Formula  Space group  Case  Theory  Remark  Result
polar o-HfO2 co-doped on the cation sublattice with Y (6.25%) and V (6.25%)  -  σ = 0, one Hf28Y2V2O64 SQS supercell, coherent polarization reversal with polar/spacer layer exchange  r²SCAN  not checked against measurements; another path to the same state is lower  switching barrier E_b 28.5 meV per formula unit
Ruddlesden-Popper-type Sr5Sn4O13  -  fully optimized at 0 GPa  r²SCAN+rVV10  not checked against measurements  energy relative to 4 perovskite SrSnO3 + 1 rock-salt SrO -105.9 meV per formula unit
tetragonal Al2SbAs  P-4m2, no. 115  Ag_Al, ordered phase of the alloy  G₀W₀@r²SCAN + r²SCAN+rVV10 relaxation energies  spin-orbit coupling matters here, and is left out; less sure for a partly filled d or f shell; a charge may not be stable; not converged with the cell's size; not checked against measurements  double acceptor level (-/2-) above E_v 1.12 eV
Y2O3 in the amorphous state  -  one He atom, at one cell's bottleneck, in a ring of 3 Y and 3 O atoms, centred 1.92 Å from the nearest atom of the undisturbed glass, closest contact He to O 2.08 Å  transition-state theory on r²SCAN+rVV10  not checked against measurements; a learned potential made the glass; bonds of the glass change; uncertain by an order of magnitude or more; a real film may be far more permeable  cell-specific log10 permeability (mol/(m s Pa), dilute gas, T = 25 °C) -37.5; cell-specific log10 permeability (mol/(m s Pa), dilute gas, T = 200 °C) -28.6; cell-specific log10 permeability (mol/(m s Pa), dilute gas, T = 400 °C) -24.0
alpha-Al2O3  R-3c, no. 167  Ni_Al, net spin moment: 1 μB for charge 0, 2 μB for charge -1  HSE06  such values missed their lab check  emission bandwidth at 0 K for electron capture by a center of charge 0 0.79 eV
bare anatase TiO2(101)  -  Al atom (bonded to 2 C and Cl, and to O of the surface) of intact adsorbed AlMe2Cl, coverage 0.86 per nm²  HSE06 ΔSCF on r²SCAN+rVV10 geometries  not checked against measurements  Al 2p3/2 XPS chemical shift vs. gas-phase Al(CH3)2Cl (its Al bonded to 2 C and Cl) -2.08 eV
alpha-cristobalite SiO2 (101) surface carrying 4.9 × 10¹⁴ single silanols/cm²  -  band of the symmetric C-H stretch of CH3 bonded to Si (3 modes per cell) at the reacting site after the step Hf-O-H* + SiMe3(NMe2) → Hf-O-SiMe3* + HNMe2 (earlier: HfCl4 binds at O-H and loses Cl as HCl, then H2O replaces the grafted group's Cl with OH, releasing HCl (three times)), computational cell 1.6 nm² in area  r²SCAN+rVV10  such values missed their lab check in r2SCAN+rVV10; the product may have lower forms  ν̃_harm of the band's lowest-wavenumber component 3000 cm⁻¹; position of the band's highest-lying mode in the harmonic approximation 3016 cm⁻¹
Si0.5Ge0.5(100), with OH on each dimer's Si and H on its Ge, on alternate sides of the row  -  band of the Si-O stretch of OH bonded to Si (mixed with the bend of OH bonded to Si; motion of the slab's own bonds; the higher in wavenumber of 2 such; 3 modes per cell) at the reacting site before the step O-H* + HfCl4 → O-HfCl3* + HCl, computational cell 1.2 nm² in area  GGA-PBEsol  one random arrangement of the alloy  average length of the stretching bonds 1.670 Å